optB88-vdW on rev-vdW-DF2 geometries gives an ordered monolayer of the sulfonic acid C4H10O3S (R-SO3H → RSO3* + ½ H2, R = butyl) on bare Cu(100) substrate (remark: not checked against measurements; a small difference, which magnifies errors) an energy change per molecule added on taking the packing density from 3.94 to 4.51 per nm² (negative if energy is released) of -2.1 eV and an energy change per molecule added on taking the packing density from 4.51 to 5.26 per nm² (negative if energy is released) of -1.0 eV.

rev-vdW-DF2 gives a single Ti adatom on a free-standing WS<sub>2</sub> (2H) monolayer at 2% biaxial compression (remark: the same atoms are lower as another defect; not checked against measurements) a q = 0 formation energy w.r.t. hcp Ti of 3.22 eV.

rev-vdW-DF2 predicts that tmm adsorbed on Al/Ru-terminated RuAl(110) (tmm: trimethylenemethane) (remark: this method missed its lab check) has a formation energy relative to CH<sub>4</sub>(g) and H<sub>2</sub>(g) of 2.73 eV.

optB88-vdW on rev-vdW-DF2 geometries gives an ordered monolayer of the amine C10H6F17N (R-NH2 → RNH2*, R = 1H,1H,2H,2H-perfluorodecyl) on bare Pt(111) substrate (2.5 molecules/nm², 1 per cell) (remark: this kind of calculation missed its lab check; such changes were mostly too negative; noisy by about 0.05 eV) a coating-induced work function change of -1.41 eV.

HSE06 on r²SCAN+rVV10 geometries predicts that w-ZnO:Be with Be at 8.33% of cation sites (Zn<sub>44</sub>Be<sub>4</sub>O<sub>48</sub> SQS (one configuration), (0001) film strained biaxially by -3%, homogeneous +P to -P or reverse switching through the layered hexagonal structure) (remark: not checked against measurements) has a polarisation switching barrier of 352.4 meV per formula unit.

RPBE on r²SCAN+rVV10 geometries predicts that a wurtzite Zn<sub>0.67</sub>Mg<sub>0.33</sub>O(0001) capacitor with Hf(0001) electrodes under short-circuit boundary conditions (monodomain ordered-alloy slab of 8 cation planes, minority cations forming zigzag chains, hcp Hf strained to be commensurate with the slab) (remark: not checked against measurements; an interface reacted; a band edge is near the Fermi level in r2SCAN+rVV10, so carriers may spill into the film) has an out-of-plane E-field in the film (negative if depolarizing) of 0.9 MV/cm.

rev-vdW-DF2 gives the reaction Al(dmap)* → Al* + dmap* on Al-terminated NiAl(100) (dmap: 1-dimethylamino-2-propoxide) (remark: this method puts whole depositions too far uphill) a surface reaction energy ΔE, each adsorbate in its own cell of -0.33 eV.

r²SCAN ΔSCF gives an O atom (neighbours Ga at 1.84 Å (which has 4 O), In at 2.02 Å (6 O), In at 2.10 Å (6 O); 2.98 Å from the defect) at an O vacancy (charge 0; the missing O was bonded to 2 Ga and 1 Zn; nearest metals Ga at 1.5 Å, Ga at 1.7 Å, Zn at 2.1 Å, Ga at 3.2 Å and In at 3.5 Å) in amorphous In-Ga-Zn-O (In:Ga:Zn = 10:1:1) (remark: not checked against measurements; a learned potential made the glass; it may ionize in a larger cell) an O 1s BE shift vs. mean O BE of the defect-free film of -0.33 eV.

r²SCAN gives a Ga atom (bonded to 4 O; 3.67 Å from the defect) at an O vacancy holding one H (charge -1; as H on metal; the missing O was bonded to 3 Ga; nearest metals Ga at 1.5 Å, Ga at 1.8 Å, Ga at 2.2 Å, Ga at 3.3 Å and Ga at 3.4 Å) in amorphous Ga2O3 (remark: such values missed their lab check; a learned potential made the glass; metals trap two of the electrons) a quadrupole interaction constant C_Q of the ⁷¹Ga nucleus of -13.2 MHz and a quadrupolar asymmetry parameter η<sub>Q</sub> of 0.71.

r²SCAN+rVV10 predicts that a C atom (bonded to H and 2 O) of intact adsorbed HCOOH on bare In<sub>0.5</sub>Ga<sub>0.5</sub>As(110) surface (at a coverage of 0.69/nm²) (remark: the alloy is an ordered stand-in) has a bond distance R(C–H) of 1.09 Å, a d<sub>min</sub>(C–O) of 1.23 Å, a longest C–O bond of 1.30 Å and a height z (z = 0 at the top heavy atom of the adsorbate-free surface) of 1.8 Å.

harmonic transition-state theory on RPBE//rev-vdW-DF2 gives the reaction Ta((CH3)3CN)(N(CH3)2)3(NH3)* → Ta((CH3)3CN)(N(CH3)2)3(NH2)* + H* on N-terminated ε-TaN(10-11) (remark: a pose with a barely broken bond is lower; further bonds break past the saddle) a log₁₀ of the forward rate constant k<sub>f</sub> (s⁻¹) at 200 °C of 9.6, a log₁₀ of the forward rate constant k<sub>f</sub> (s⁻¹) at 300 °C of 10.3 and a log₁₀ of the forward rate constant k<sub>f</sub> (s⁻¹) at 400 °C of 10.7.

r²SCAN ΔSCF on r²SCAN+rVV10 geometries predicts that a C atom (bonded to 3 H and C, and to Ru of the surface) of intact adsorbed Mo(NtBu)2(NMe2)2 on Ru(0001) with one hcp-bound O atom per four top-layer Ru atoms (2×2 periodicity) (at a coverage of 0.57/nm²) (remark: its lab check passed, but had no case like this) has a C 1s binding energy (referenced to the Fermi level, calibrated to one measured line) of 284.26 eV.

PBEsol (partly with r²SCAN force constants) + T-matrix and Boltzmann transport gives the As<sub>O</sub> defect in rhombohedral ZnInGaO<sub>4</sub> (R3m) (ordered model, neutral defect with 1 unpaired electron, O site with 1 Ga and 3 Zn nearest neighbors, isotropic average) (remark: the same calculation in r2SCAN missed its lab check; leaves out scattering by the defect's spin or reorientation; the real, disordered material conducts heat much less well) a defect concentration n<sub>d</sub> that lowers κ<sub>L</sub> by 10% at room temperature of 7.9e+18 cm^-3 and a defect concentration n<sub>d</sub> that lowers κ<sub>L</sub> by 50% at room temperature of 1.7e+20 cm^-3.

HSE06 gives Co on Al's site in alpha-Al2O3 (R-3c) (charge -2, spin 1, about C3 symmetry, nucleus: O with 3 Al at 1.77 to 1.87 Å and 1 Co at 2.04 Å, 2.04 Å from the atom with the most spin, mean of 3 alike) an a<sub>iso</sub>(¹⁷O) of -13.2 MHz, a uniaxial hyperfine constant b of the oxygen-17 nucleus (A∥ = a + 2b) of -2.50 MHz, a C<sub>Q</sub>(¹⁷O) of 2.25 MHz, an electric field gradient asymmetry parameter of 0.68, a spin density integrated over the atom's Voronoi cell of 0.015 electrons and a local s-channel spin population (PAW-sphere projection) of 0.003 electrons.

r²SCAN ΔSCF gives an In atom (with a share of the trapped electrons; neighbours O at 2.12, 2.13, 2.15 and 2.36 Å; nearest metal In at 2.90 Å; 1.72 Å from the defect) at an O vacancy holding one H (charge -1; as H on metal; the missing O was bonded to 4 In; nearest metals In at 1.7 Å, In at 1.8 Å, In at 2.2 Å, In at 2.4 Å and Zn at 3.2 Å) in amorphous In-Ga-Zn-O (In:Ga:Zn = 5:1:3) (remark: not checked against measurements; a learned potential made the glass; it may ionize in a larger cell; metals trap two of the electrons, and in HSE06 such forms are almost never as stable as charge +1; without the cell's charged background, about 0.2 eV higher per unit of positive charge) an In 3d BE shift vs. mean In BE of the defect-free film of -0.36 eV.

LAK on r²SCAN geometries gives a Ga atom (bonded to 4 O; 3.10 Å from the defect) at an O vacancy holding one H (charge -1; as H on metal; the missing O was bonded to 3 Ga; nearest metals Ga at 1.8 Å, Ga at 1.8 Å, Ga at 1.9 Å, Zn at 3.6 Å and Ga at 3.6 Å) in a-GaZnO (Ga:Zn = 5:1) (remark: such values missed their lab check; a learned potential made the glass; metals trap two of the electrons) a quadrupole interaction constant C_Q of the ⁷¹Ga nucleus of -10.4 MHz.

r²SCAN+rVV10//rev-vdW-DF2 predicts that the reaction SiOC(CH3)(CHC(CH3)(O))* → acac* + Si* on Co/Si-terminated CoSi2(110) (acac: acetylacetonate) (remark: the same calculation in rev-vdW-DF2 missed its lab check) has an activation energy from the adsorbed reactant of 0.55 eV.

RPBE predicts that S at the Σ5 (210)[001] symmetric tilt grain boundary in bcc W (one solute atom per 0.90 nm²) (remark: only its sign in r2SCAN was checked against measurements) has a free-surface minus interface segregation energy per solute atom (Rice-Wang, negative = embrittling), with the most stable site on either fracture surface of -2.49 eV.

PBEsol gives hexagonal WC (P-6m2) (WC-type phase, under pure shear stress on (0001) along [2-1-10]) (remark: the same calculation in r2SCAN missed its lab check; in r2SCAN an instability sets in before the peak) a theoretical strength in shear τ<sub>th</sub> (first local maximum of the Cauchy stress) of 46.1 GPa.

r²SCAN gives an O atom (bonded to 4 In; 2.88 Å from the defect) at an O vacancy holding one H (charge +1; as H on metal; the missing O was bonded to 4 In; nearest metals In at 2.2 Å, In at 2.3 Å, In at 2.3 Å, In at 2.4 Å and In at 3.6 Å) in a-InGaO (In:Ga = 3:1) (remark: not checked against measurements; a learned potential made the glass; without the cell's charged background, about 0.2 eV higher per unit of positive charge; with the core hole its sign may differ) an initial-state O 1s core-level shift (CLS) from the mean O binding energy in the defect-free film of 0.34 eV and a ΔE<sub>B</sub>(O 1s, initial state) with respect to the same site in the defect-free cell of -0.09 eV.

PBEsol predicts that the band of the bend of GeH bonded to three Si (2 modes per cell) at the reacting site before the step I* + H* → HI(g) (at facing atoms of two dimer rows (Si-I and Ge-H)) on Si(001)-(2×1) surface terminated with hydrogen except at the reaction site (2.4 nm² supercell) (remark: not checked against measurements) has an infrared band strength per cell for out-of-plane polarisation of 0.2 km/mol.

HSE06 predicts that a Nb<sub>Zr</sub>-F<sub>i</sub> pair in baddeleyite (ZrO<sub>2</sub>) (charge -1, spin 1/2, about C1 symmetry, nucleus: Zr with 7 O at 2.04 to 2.30 Å, 3.8 Å from the atom with the most spin) (remark: hardly checked against measurements for such a metal; the isotropic part is numerically unsure by about 3 MHz; the isotropic part lacks core polarization) has a zirconium-91 principal hyperfine coupling (smallest in magnitude) of -5.84 MHz, an A(⁹¹Zr) principal value (middle in magnitude) of -6.14 MHz and a ⁹¹Zr hyperfine interaction tensor eigenvalue of greatest magnitude of -8.77 MHz.

binary-encounter-Bethe (BEB) theory on G0W0 levels//ωB97X-D3(BJ) gives gaseous SiH2FI (name: fluoroiodosilane) (remark: not checked against measurements) a peak position of the electron-impact ionization cross section of 66 eV.

HISS predicts that the Sb<sub>Hf</sub> defect in tetragonal HfSiO<sub>4</sub> (I4<sub>1</sub>/amd) (net spin moment: 1 μB for charge 0, 0 μB for charge -1) (remark: one charge is never the lowest (negative U); such values missed their lab check) has a vertical transition energy for radiative electron capture, initial charge state 0 of 3.08 eV, an optical ionization energy (vertical) for electron detrapping from charge -1 of 5.70 eV, a vertical emission energy for recombination of a valence band hole with the defect in charge state -1 of 2.51 eV and a vertical excitation energy from the VBM to the defect level, initial charge state 0 of 5.13 eV.